First-principles data

a-InGaZnO (In:Ga:Zn = 1:3:2), O atom (bonded to 2 In and 2 Ga; 3.89 Å from the defect) at an O vacancy (charge 0; the missing O was bonded to 2 In, 1 Ga and 1 Zn; nearest metals In at 1.8 Å, In at 1.9 Å, Ga at 2.2 Å, Zn at 2.5 Å and Ga at 3.6 Å) by LAK on r2SCAN geometries (remark: such values missed their lab check; a learned potential made the glass) -> C_Q(¹⁷O) 1.86 MHz
amorphous InGaZnO4, O atom (bonded to 2 In and 1 Ga; 2.96 Å from the defect) at an O vacancy holding one H (charge -1; as H on metal; the missing O was bonded to 3 In and 1 Zn; nearest metals Zn at 1.5 Å, Zn at 1.7 Å, Zn at 1.8 Å, Zn at 2.4 Å and Zn at 3.2 Å) by HSE06 on r2SCAN geometries (remark: such values missed their lab check; a learned potential made the glass; metals trap two of the electrons, and in HSE06 such forms are almost never as stable as charge +1; includes a lasting rearrangement of the glass) -> C_Q(¹⁷O) 3.43 MHz
a-Ga-Zn-O (cation ratio Ga:Zn = 5:1), O atom (bonded to 2 Ga and 1 Zn; 3.23 Å from the defect) at an O vacancy holding one H (charge -1; as H on metal; the missing O was bonded to 3 Ga; nearest metals Ga at 1.5 Å, Ga at 1.7 Å, Ga at 1.9 Å, Ga at 3.3 Å and Ga at 3.5 Å) by HSE06 on r2SCAN geometries (remark: such values missed their lab check; a learned potential made the glass; metals trap two of the electrons, and in HSE06 such forms are almost never as stable as charge +1) -> C_Q(¹⁷O) 3.59 MHz
amorphous In-Ga-Zn oxide (In:Ga:Zn = 4:2:3), O atom (bonded to 2 In and 2 Zn; 3.10 Å from the defect) at interstitial H (charge -1; as H on metal; nearest metals In at 1.7 Å, In at 2.1 Å, Zn at 2.9 Å, Ga at 3.0 Å and In at 3.1 Å) by r²SCAN (remark: such values missed their lab check; a learned potential made the glass; usually not the lowest form at this charge) -> C_Q(¹⁷O) 2.37 MHz, ηQ 0.63
a-In-Ga-O (cation ratio In:Ga = 1:1), O atom (bonded to 2 In and 1 Ga at 1.87 to 2.21 Å), defect-free, quenched sample 1 by r2SCAN with semicore states (remark: such values missed their lab check; a learned potential made the glass) -> C_Q(¹⁷O) 3.82 MHz
amorphous In-Ga-Zn oxide (In:Ga:Zn = 10:1:1), O atom (bonded to 4 In; 3.06 Å from the defect) at an O vacancy (charge 0; the missing O was bonded to 4 In; nearest metals In at 1.9 Å, In at 2.1 Å, In at 2.3 Å, In at 2.3 Å and In at 3.4 Å) by LAK on r2SCAN geometries (remark: such values missed their lab check; a learned potential made the glass) -> C_Q(¹⁷O) 1.99 MHz
a-InGaZnO (In:Ga:Zn = 3:1:2), O atom (bonded to 4 In; 2.58 Å from the defect) at an O vacancy (charge +2; the missing O was bonded to 4 In; nearest metals In at 2.0 Å, In at 2.3 Å, In at 2.4 Å, In at 2.4 Å and Ga at 3.3 Å) by LAK on r2SCAN geometries (remark: such values missed their lab check; a learned potential made the glass; includes a lasting rearrangement of the glass) -> C_Q(¹⁷O) -2.67 MHz
amorphous In2O3, O atom (bonded to 3 In; 2.87 Å from the defect) at interstitial H (charge +1; as a hydroxyl; nearest metals In at 2.6 Å, In at 2.7 Å, In at 2.8 Å, In at 2.9 Å and In at 3.1 Å) by r²SCAN (remark: such values missed their lab check; a learned potential made the glass) -> C_Q(¹⁷O) 4.87 MHz, ηQ 0.44
a-In-Zn-O (cation ratio In:Zn = 1:3), O atom (bonded to 1 In and 3 Zn; 3.50 Å from the defect) at an O vacancy (charge 0; the missing O was bonded to 1 In and 3 Zn; nearest metals Zn at 1.7 Å, In at 1.9 Å, Zn at 2.1 Å, Zn at 2.4 Å and Zn at 3.2 Å) by r²SCAN (remark: such values missed their lab check; a learned potential made the glass; it may ionize in a larger cell) -> C_Q(¹⁷O) 3.46 MHz, ηQ 0.37
a-InGaZnO (In:Ga:Zn = 2:1:1), O atom (bonded to 2 In and 2 Ga at 1.88 to 2.41 Å), defect-free, quenched sample 3 by LAK on r2SCAN geometries (remark: such values missed their lab check; a learned potential made the glass) -> C_Q(¹⁷O) -3.59 MHz
amorphous In-Ga-Zn oxide (In:Ga:Zn = 1:1:2), O atom (bonded to 2 In and 1 Zn; 3.45 Å from the defect) at an O vacancy (charge +2; the missing O was bonded to 2 In and 1 Ga; nearest metals In at 2.2 Å, Ga at 2.5 Å, In at 2.5 Å, Zn at 3.4 Å and In at 3.9 Å) by LAK on r2SCAN geometries (remark: such values missed their lab check; a learned potential made the glass; includes a lasting rearrangement of the glass) -> C_Q(¹⁷O) 4.73 MHz
a-In-Ga-O (cation ratio In:Ga = 1:5), O atom (bonded to 2 In and 2 Ga; 3.95 Å from the defect) at interstitial H (charge -1; as a hydroxyl; nearest metals Ga at 2.4 Å, Ga at 2.7 Å, In at 2.7 Å, Ga at 2.9 Å and Ga at 3.6 Å) by LAK on r2SCAN geometries (remark: such values missed their lab check; a learned potential made the glass; metals trap two of the electrons, and in HSE06 such forms are almost never as stable as charge +1; includes a lasting rearrangement of the glass; the sign means little, as η is near 1) -> C_Q(¹⁷O) -4.05 MHz
a-Ga-Zn-O (cation ratio Ga:Zn = 2:1), O atom (of a hydroxyl; neighbours Zn at 1.95 Å (which has 4 O), Zn at 2.04 Å (2 O), Zn at 2.08 Å (5 O); H at 0.995 Å; 0.99 Å from the defect) at interstitial H (charge -1; as a hydroxyl; nearest metals Zn at 2.4 Å, Zn at 2.5 Å, Zn at 2.6 Å, Zn at 2.8 Å and Ga at 2.8 Å) by HSE06 on r2SCAN geometries (remark: such values missed their lab check; a learned potential made the glass; metals trap two of the electrons, and in HSE06 such forms are almost never as stable as charge +1; includes a lasting rearrangement of the glass) -> C_Q(¹⁷O) -4.33 MHz, ηQ 0.17
a-In-Ga-O (cation ratio In:Ga = 2:1), O atom (bonded to 4 In; 3.52 Å from the defect) at interstitial H (charge -1; as a hydroxyl; nearest metals In at 2.5 Å, Ga at 2.5 Å, In at 2.6 Å, In at 2.6 Å and In at 2.9 Å) by r²SCAN (remark: such values missed their lab check; a learned potential made the glass; it may ionize in a larger cell; metals trap two of the electrons, and in HSE06 such forms are almost never as stable as charge +1; includes a lasting rearrangement of the glass) -> C_Q(¹⁷O) 2.96 MHz, ηQ 0.22
a-InGaZnO (In:Ga:Zn = 1:2:1), O atom (bonded to 1 In and 2 Ga; to 2 In and 1 Ga without the defect; 1.84 Å from the defect) at an O vacancy holding one H (charge -1; as H on metal; the missing O was bonded to 1 In, 1 Ga and 1 Zn; nearest metals In at 2.0 Å, Zn at 2.1 Å, Ga at 2.6 Å, Ga at 3.2 Å and Zn at 3.5 Å) by LAK on r2SCAN geometries (remark: such values missed their lab check; a learned potential made the glass; metals trap two of the electrons, and in HSE06 such forms are almost never as stable as charge +1; includes a lasting rearrangement of the glass) -> C_Q(¹⁷O) 2.85 MHz
a-InGaZnO (In:Ga:Zn = 5:1:6), O atom (neighbours In at 2.05 Å (which has 5 O), In at 2.15 Å (5 O), In at 2.31 Å (6 O), In at 2.54 Å (6 O); 2.59 Å from the defect) at an O vacancy (charge +2; the missing O was bonded to 3 In and 1 Zn; nearest metals In at 2.4 Å, In at 2.5 Å, Zn at 2.7 Å, In at 2.9 Å and Zn at 3.1 Å) by HSE06 on r2SCAN geometries (remark: such values missed their lab check; a learned potential made the glass; the sign means little, as η is near 1) -> C_Q(¹⁷O) 3.95 MHz, ηQ 0.91